First-principles data

With PBEsol, we obtain for InFe₃O₆ (R3, no. 146) (+1.5% biaxial strain in the (0001) plane) a volume of 10.7 Å3/atom.

Calculations on Mn₄N (P-43m, no. 215) with PBEsol (remark: doubtful) yield a ρ of 7.671 g/cc, a mean nearest-neighbour (NN) spacing of 1.786 angstrom, a lattice parameter a of 3.699 angstrom and an avg. 1NN shell distance (Mn site) of 1.786 angstrom. Experiment gives Mn4N (Pm-3m) a density of 6.789 g/cm³ (X-ray density).

Calculations on Na₃AgO (Pm-3m, no. 221) (-2.4% biaxial strain in the (001) plane, other dimensions held) with PBEsol yield a mean nearest-neighbour (NN) spacing of 2.443 angstrom, a shortest bond length from O to its first coordination sphere of 2.246 angstrom and a longest O bond length in the first coordination shell of 2.302 angstrom.

With PBEsol, we obtain for ordered Ba₀.₅Sr₀.₅TiO₃ (P4mm, no. 99) a volume of 12.3 Å3/atom.